First-principles data

[BEEF-vdW] cubic Ba2HfFeO6 in Fm-3m, Cl on the O site, 1 out of 18: average DOS within approximately ±0.4 eV of the Fermi level = 0.328 states/eV per atom, spin polarization ratio near the Fermi energy = -76.43 %, cell spin magnetic moment = 11.1 μB, largest single-site spin moment (m_max) = 2.951 μB
[HISS] tetragonal Ba2MgAu4Si3 in P-4m2, neutral Si monovacancy (4-fold site), 40 atoms/cell: average DOS within approximately ±0.4 eV of the Fermi level = 0.348 states/eV per atom
[DFT (r2SCAN)] NaTl2CrCl6 in P-3m1, (11-20) surface, 6.9 Å film: largest single-site spin moment (m_max) = 2.800 μB
[hybrid DFT (HSE06)] rhombohedral Mg2Zn3S4Te in R3m, (11-20)-oriented surface, 5.9-Å-thick slab: theoretical direct band gap = 3.217 eV
[r²SCAN+D3(BJ)] monoclinic ScBiSe3 in Cm: Hill shear modulus = 21.84 GPa, E_VRH = 54.53 GPa, Poisson's ratio (Hill) = 0.248
[rSCAN] rhombohedral Al4PAs3 in R3m, neutral Al monovacancy (site 1 of 4), 32 atoms per supercell, pure elements as reference (remark: doubtful: it includes the strain energy of another functional's geometry): defect formation enthalpy ΔHf = 5.1 eV
[DFT-PBEsol] tetragonal Ru2CoCuAl4 in P4mm, (110)-oriented surface, 10.5-Å-thick slab: net magnetization = 0.0 Bohr magnetons per atom
[DFT (r2SCAN)] tetragonal Zr2RuGe2 in P4/mbm, (100)-oriented surface, 6.4-Å-thick slab: surface formation energy = 2.0 J/m²
[rVV10] CdSnS2 in P4/mmm, neutral S-on-Sn antisite, 32-atom cell: average DOS within approximately ±0.4 eV of the Fermi level = 0.237 states/eV per atom
[DFT (r2SCAN)] cubic Tl3NbS4 in I-43m, Hg on the Tl site, 8.33% Hg doping: length of lattice vector a = 7.699 angstrom, ⟨dNN⟩ (dopant site, 4-fold coordination) = 2.973 angstrom, relative change in mean atomic volume = -1.265 %
[SOGGA] Pd3Cu in Pm-3m (remark: doubtful): average Fermi velocity = 3.262 10⁵ m/s
[r²SCAN+rVV10] TiMo3Te8 in Pmm2, neutral Mo vacancy (site 2 of 3), 24-atom cell, from the pure elements: defect formation enthalpy ΔHf = 3.3 eV